Computed values

With r2SCAN ΔSCF, we obtain for an In atom (with a share of the trapped electrons; neighbours O at 2.22, 2.24 and 2.36 Å; nearest metal Ga at 3.05 Å; 2.69 Å from the defect) at interstitial H (charge -1; as a hydroxyl; nearest metals Zn at 2.5 Å, In at 2.5 Å, In at 2.7 Å, Zn at 2.7 Å and Zn at 2.8 Å) in a-InGaZnO4 (cooling rate 270 K/ps) (remark: not checked against measurements; a learned potential made the glass; the structure isn't a minimum in HSE06; it may ionize in a larger cell; metals trap two of the electrons, and in HSE06 such forms are almost never as stable as charge +1; includes a lasting rearrangement of the glass; without the cell's charged background, about 0.2 eV higher per unit of positive charge) a ΔEB(In 3d) with respect to the pristine-film In average of -0.73 eV.
Calculations on an In atom (with a share of the trapped electrons; neighbours O at 2.09, 2.17, 2.18, 2.21 and 2.42 Å; nearest metal Ga at 2.80 Å; 2.01 Å from the defect) at an O vacancy (charge 0; the missing O was bonded to 2 In, 1 Ga and 1 Zn; nearest metals Ga at 1.7 Å, In at 2.0 Å, In at 2.2 Å, Zn at 2.2 Å and Zn at 3.1 Å) in In-Ga-Zn oxide (amorphous, 2:1:1 metal atomic ratio) with HSE06 ΔSCF on r2SCAN geometries (remark: not checked against measurements; a learned potential made the glass; it may ionize in a larger cell) yield a ΔEB(In 3d) with respect to the pristine-film In average of -0.70 eV.
Calculations on an In atom (neighbours O at 2.12, 2.13, 2.15, 2.18, 2.29 and 2.31 Å; nearest metal In at 3.11 Å; 2.67 Å from the defect) at interstitial H (charge +1; as a hydroxyl; nearest metals In at 2.6 Å, In at 2.7 Å, In at 2.8 Å, Ga at 3.0 Å and In at 3.2 Å) in amorphous In-Ga-Zn oxide (In:Ga:Zn = 10:1:1) with LAK ΔSCF on r2SCAN geometries (remark: not checked against measurements; a learned potential made the glass; without the cell's charged background, about 0.2 eV higher per unit of positive charge) yield a ΔEB(In 3d) with respect to the pristine-film In average of -0.03 eV.
With LAK ΔSCF on r2SCAN geometries, we obtain for an In atom (neighbours O at 2.06, 2.12, 2.15 and 2.17 Å; H at 1.82 Å; nearest metal Zn at 2.95 Å; 1.82 Å from the defect) at interstitial H (charge -1; as H on metal; nearest metals In at 1.8 Å, Ga at 2.7 Å, Ga at 2.7 Å, Zn at 2.8 Å and Zn at 2.9 Å) in In-Ga-Zn oxide (amorphous, 1:3:2 metal atomic ratio) (remark: not checked against measurements; a learned potential made the glass; usually not the lowest form at this charge; without the cell's charged background, about 0.2 eV higher per unit of positive charge) a ΔEB(In 3d) with respect to the pristine-film In average of -0.57 eV.
Calculations on an In atom (neighbours O at 2.07, 2.10, 2.18, 2.20, 2.35 and 2.49 Å; nearest metal In at 2.94 Å; 3.03 Å from the defect) at interstitial H (charge +1; as a hydroxyl; nearest metals In at 2.6 Å, In at 2.6 Å, In at 2.9 Å, In at 3.0 Å and In at 3.2 Å) in In2O3 in the amorphous phase with HSE06 ΔSCF on r2SCAN geometries (remark: not checked against measurements; a learned potential made the glass; without the cell's charged background, about 0.2 eV higher per unit of positive charge) yield a ΔEB(In 3d) with respect to the pristine-film In average of 0.36 eV.
With HSE06 ΔSCF on r2SCAN geometries, we obtain for an In atom (neighbours O at 2.10, 2.11, 2.13, 2.15 and 2.26 Å; nearest metal Ga at 3.10 Å; 2.26 Å from the defect) at an O vacancy (charge +2; the missing O was bonded to 4 In; nearest metals In at 2.3 Å, In at 2.3 Å, In at 2.6 Å, In at 2.6 Å and In at 3.3 Å) in In-Ga-Zn oxide (amorphous, 4:2:3 metal atomic ratio) (remark: not checked against measurements; a learned potential made the glass; without the cell's charged background, about 0.2 eV higher per unit of positive charge) a ΔEB(In 3d) with respect to the pristine-film In average of 0.43 eV.
With r2SCAN ΔSCF, we obtain for an In atom (neighbours O at 2.12, 2.15, 2.16, 2.21 and 2.31 Å; H at 1.88 Å; nearest metal In at 3.02 Å; 1.88 Å from the defect) at an O vacancy holding two H (charge 0; as two H on metals; the missing O was bonded to 3 In and 1 Zn; nearest metals In at 1.9 Å, In at 2.5 Å, In at 2.5 Å, Zn at 2.6 Å and In at 3.6 Å) in amorphous In-Ga-Zn oxide (In:Ga:Zn = 5:1:3) (remark: not checked against measurements; a learned potential made the glass) a ΔEB(In 3d) with respect to the pristine-film In average of -0.57 eV.
Calculations on As on In's site in zinc-blende InP in F-43m (charge 0, atom: In with 4 P at 2.55 to 2.57 Å, 4.2 Å from the defect) with HSE06 ΔSCF on r2SCAN geometries (remark: such values missed their lab check, which had only other elements; one k-point can split like atoms by about 0.3 eV) yield an In 3d binding energy shift with respect to the pristine bulk of 0.02 eV.
With r2SCAN ΔSCF, we obtain for an In atom (with a share of the trapped electrons; neighbours O at 2.10, 2.16, 2.16, 2.18 and 2.52 Å; nearest metal Ga at 3.19 Å; 2.14 Å from the defect) at an O vacancy (charge 0; the missing O was bonded to 3 In and 1 Ga; nearest metals In at 2.1 Å, In at 2.1 Å, Ga at 2.2 Å, In at 2.4 Å and In at 2.6 Å) in amorphous In-Ga-Zn oxide (In:Ga:Zn = 3:1:1) (remark: not checked against measurements; a learned potential made the glass; it may ionize in a larger cell) a ΔEB(In 3d) with respect to the pristine-film In average of -0.42 eV.
Calculations on an In atom (neighbours O at 2.03, 2.24, 2.25 and 2.28 Å; H at 1.74 Å; nearest metal Zn at 2.99 Å; 1.74 Å from the defect) at interstitial H (charge -1; as H on metal; nearest metals In at 1.7 Å, Zn at 2.4 Å, Zn at 2.4 Å, Zn at 2.5 Å and In at 2.8 Å) in In-Ga-Zn oxide (amorphous, 3:1:2 metal atomic ratio) with LAK ΔSCF on r2SCAN geometries (remark: not checked against measurements; a learned potential made the glass; usually not the lowest form at this charge; without the cell's charged background, about 0.2 eV higher per unit of positive charge) yield a ΔEB(In 3d) with respect to the pristine-film In average of 0.12 eV.
Calculations on an In atom (with a share of the trapped electrons; neighbours O at 2.07, 2.21, 2.24 and 2.33 Å; nearest metal In at 2.84 Å; 2.47 Å from the defect) at interstitial H (charge -1; as a hydroxyl; nearest metals In at 2.4 Å, In at 2.5 Å, In at 2.8 Å, In at 2.9 Å and In at 2.9 Å) in In-Ga-Zn oxide (amorphous, 4:1:1 metal atomic ratio) with HSE06 ΔSCF on r2SCAN geometries (remark: not checked against measurements; a learned potential made the glass; it may ionize in a larger cell; metals trap two of the electrons, and in HSE06 such forms are almost never as stable as charge +1; includes a lasting rearrangement of the glass; without the cell's charged background, about 0.2 eV higher per unit of positive charge) yield a ΔEB(In 3d) with respect to the pristine-film In average of -0.46 eV.
Calculations on an In atom (neighbours O at 2.14, 2.15, 2.17, 2.19, 2.34 and 2.36 Å; nearest metal Zn at 2.93 Å) in In-Ga-Zn oxide (amorphous, 1:2:1 metal atomic ratio) (quenched structure 2, no defects) with r2SCAN ΔSCF (remark: not checked against measurements; a learned potential made the glass) yield a ΔEB(In 3d) with respect to the pristine-film In average of 0.05 eV.